DFT results

Q: What does PET-OMAD-S (machine-learned potential) give for RuNbCN (P-6m2)?
A: The elastic stiffness coefficient c44 is 37.61 GPa, the polycrystalline Poisson's ratio ν (Hill average) is 0.407, the aggregate compressional wave velocity V_P is 6.537 km s⁻¹, the S-wave velocity of the polycrystalline material is 2.590 km s⁻¹ and the Debye temperature from elastic constants is 383.7 K.

Q: What does PBE give for TiN (titanium(III) nitride) (Fm-3m) (on the lattice of ZrN)?
A: The elastic stiffness coefficient c44 is 122.4 GPa, the polycrystalline Poisson's ratio ν (Hill average) is 0.148, the aggregate compressional wave velocity V_P is 6.764 km s⁻¹, the S-wave velocity of the polycrystalline material is 4.347 km s⁻¹ and the Debye temperature from elastic constants is 620.1 K.
Experimentally, unstrained TiN (B1, Fm-3m) has a Debye temperature of 636 K (calorimetric, computed per mole of metal atoms only, low-temperature specific heat). Experimentally, unstrained TiN (cubic, Fm-3m) has a Poisson's ratio of 0.19.

Q: What does SevenNet-l3i5 (machine-learned potential) give for Ta2Mo3C5 (P-6m2)?
A: The elastic stiffness coefficient c44 is 144.1 GPa.

Q: What does PBE give for Sn2CdSeTe2 (P3m1)?
A: The elastic stiffness coefficient c44 is 16.74 GPa, the polycrystalline Poisson's ratio ν (Hill average) is 0.330, the aggregate compressional wave velocity V_P is 3.176 km s⁻¹, the S-wave velocity of the polycrystalline material is 1.600 km s⁻¹ and the Debye temperature from elastic constants is 172.4 K.

Task: estimate the PET-OMAD-S (machine-learned potential) result for Hf3CN (R3m).
Answer: elastic stiffness coefficient c44 81.80 GPa, polycrystalline Poisson's ratio ν (Hill average) 0.256, aggregate compressional wave velocity V_P 4.867 km s⁻¹, S-wave velocity of the polycrystalline material 2.788 km s⁻¹ and Debye temperature from elastic constants 381.8 K

Task: estimate the MACE-MPA-0 (machine-learned potential) result for CSi2 (I-4m2).
Answer: elastic stiffness coefficient c44 85.12 GPa, polycrystalline Poisson's ratio ν (Hill average) 0.284, empirically predicted hardness H_V 10.88 GPa, aggregate compressional wave velocity V_P 9.081 km s⁻¹, S-wave velocity of the polycrystalline material 4.989 km s⁻¹ and Debye temperature from elastic constants 703.6 K

Task: estimate the PET-OMAD-S (machine-learned potential) result for In4GaBi5 (I-4m2).
Answer: elastic stiffness coefficient c44 20.04 GPa, polycrystalline Poisson's ratio ν (Hill average) 0.326, aggregate compressional wave velocity V_P 2.783 km s⁻¹, S-wave velocity of the polycrystalline material 1.413 km s⁻¹ and Debye temperature from elastic constants 141.9 K

Q: What does MACE-MPA-0+D3(BJ) (machine-learned potential) give for Al2AsP (R3m)?
A: The elastic stiffness coefficient c44 is 34.00 GPa.

Q: What does PET-MAD-S 1.6 (machine-learned potential) give for K2NiF4-type Rb2MgF4 (I4/mmm)?
A: The elastic stiffness coefficient c44 is 16.37 GPa, the polycrystalline Poisson's ratio ν (Hill average) is 0.270, the aggregate compressional wave velocity V_P is 4.464 km s⁻¹, the S-wave velocity of the polycrystalline material is 2.506 km s⁻¹ and the Debye temperature from elastic constants is 328.4 K.

Task: estimate the LDA result for HgZnSeTe (R3m).
Answer: elastic stiffness coefficient c44 17.36 GPa, polycrystalline Poisson's ratio ν (Hill average) 0.341, aggregate compressional wave velocity V_P 3.418 km s⁻¹, S-wave velocity of the polycrystalline material 1.679 km s⁻¹ and Debye temperature from elastic constants 185.7 K

Task: estimate the PET-MAD-S 1.6 (machine-learned potential) result for hexagonal cadmium monosulfide.
Answer: elastic stiffness coefficient c44 12.45 GPa, polycrystalline Poisson's ratio ν (Hill average) 0.388, aggregate compressional wave velocity V_P 4.140 km s⁻¹, S-wave velocity of the polycrystalline material 1.774 km s⁻¹ and Debye temperature from elastic constants 203.2 K
In experiments on it, the C44 is 14.9 GPa, the Poisson's ratio is 0.38 (hexagonal, polycrystal, 293 K), the longitudinal speed of sound is 4500 m/s (hexagonal, point group 6mm, single crystal, extensional mode), the transverse speed of sound is 1.76 km/s and the Debye temperature is 215 K (wurtzite, calorimetric, low-temperature limit).

Q: What does EAM (force field) give for Co2NiAl (P-6m2) (remark: doubtful: it relaxed to a cell whose proportions differ from the given one's by over 8%)?
A: The elastic stiffness coefficient c44 is 36.52 GPa, the polycrystalline Poisson's ratio ν (Hill average) is 0.338, the aggregate compressional wave velocity V_P is 5.069 km s⁻¹, the S-wave velocity of the polycrystalline material is 2.510 km s⁻¹ and the Debye temperature from elastic constants is 364.8 K.

Task: estimate the LDA result for Cd2HgTe3 (P3m1).
Answer: elastic stiffness coefficient c44 12.16 GPa, polycrystalline Poisson's ratio ν (Hill average) 0.357, aggregate compressional wave velocity V_P 3.103 km s⁻¹, S-wave velocity of the polycrystalline material 1.463 km s⁻¹ and Debye temperature from elastic constants 151.8 K

Task: estimate the MACE-MPA-0 (machine-learned potential) result for CdInAlO4 (R3m).
Answer: elastic stiffness coefficient c44 30.20 GPa, polycrystalline Poisson's ratio ν (Hill average) 0.366, aggregate compressional wave velocity V_P 5.796 km s⁻¹, S-wave velocity of the polycrystalline material 2.661 km s⁻¹ and Debye temperature from elastic constants 382.7 K

Task: estimate the BLYP result for B2 AuLi (on the lattice of AuZn).
Answer: elastic stiffness coefficient c44 21.69 GPa and polycrystalline Poisson's ratio ν (Hill average) 0.365

Task: estimate the GFN1-xTB (tight binding) result for Ga4PAs2Sb (I-42m).
Answer: elastic stiffness coefficient c44 37.54 GPa, polycrystalline Poisson's ratio ν (Hill average) 0.289, empirically predicted hardness H_V 4.425 GPa, aggregate compressional wave velocity V_P 4.496 km s⁻¹, S-wave velocity of the polycrystalline material 2.450 km s⁻¹ and Debye temperature from elastic constants 279.3 K

Task: estimate the PET-OMat-S (machine-learned potential) result for In6P5As (P3m1).
Answer: elastic stiffness coefficient c44 25.73 GPa, polycrystalline Poisson's ratio ν (Hill average) 0.270, empirically predicted hardness H_V 4.535 GPa, aggregate compressional wave velocity V_P 4.499 km s⁻¹, S-wave velocity of the polycrystalline material 2.524 km s⁻¹ and Debye temperature from elastic constants 278.9 K

Q: What does PET-OMat-S (machine-learned potential) give for WSiC2 (R3m)?
A: The elastic stiffness coefficient c44 is 66.35 GPa, the polycrystalline Poisson's ratio ν (Hill average) is 0.337, the aggregate compressional wave velocity V_P is 6.199 km s⁻¹, the S-wave velocity of the polycrystalline material is 3.071 km s⁻¹ and the Debye temperature from elastic constants is 452.0 K.

Q: What does r2SCAN+rVV10 give for AuIn (P4/mmm) (started as P4/mmm)?
A: The elastic stiffness coefficient c44 is 16.66 GPa.

Q: What does PET-OMat-S (machine-learned potential) give for NbTaN2 (P-3m1)?
A: The elastic stiffness coefficient c44 is 206.5 GPa, the polycrystalline Poisson's ratio ν (Hill average) is 0.254, the aggregate compressional wave velocity V_P is 6.976 km s⁻¹, the S-wave velocity of the polycrystalline material is 4.005 km s⁻¹ and the Debye temperature from elastic constants is 595.1 K.

Q: What does SevenNet-l3i5 (machine-learned potential) give for Sc4GaN5 (I4/mmm)?
A: The elastic stiffness coefficient c44 is 136.8 GPa, the polycrystalline Poisson's ratio ν (Hill average) is 0.238, the aggregate compressional wave velocity V_P is 8.819 km s⁻¹, the S-wave velocity of the polycrystalline material is 5.172 km s⁻¹ and the Debye temperature from elastic constants is 761.7 K.

Q: What does EAM (force field) give for AgCu2Al2 (R3m)?
A: The elastic stiffness coefficient c44 is 31.18 GPa, the polycrystalline Poisson's ratio ν (Hill average) is 0.361, the aggregate compressional wave velocity V_P is 4.996 km s⁻¹, the S-wave velocity of the polycrystalline material is 2.333 km s⁻¹ and the Debye temperature from elastic constants is 317.1 K.

Task: estimate the SevenNet-l3i5 (machine-learned potential) result for Cu8Sb3As (P4mm).
Answer: elastic stiffness coefficient c44 18.08 GPa, polycrystalline Poisson's ratio ν (Hill average) 0.414, aggregate compressional wave velocity V_P 3.683 km s⁻¹, S-wave velocity of the polycrystalline material 1.413 km s⁻¹ and Debye temperature from elastic constants 189.4 K

Task: estimate the SevenNet-l3i5 (machine-learned potential) result for MgSnP2 (P3m1).
Answer: elastic stiffness coefficient c44 19.11 GPa, polycrystalline Poisson's ratio ν (Hill average) 0.310, aggregate compressional wave velocity V_P 4.850 km s⁻¹, S-wave velocity of the polycrystalline material 2.545 km s⁻¹ and Debye temperature from elastic constants 286.8 K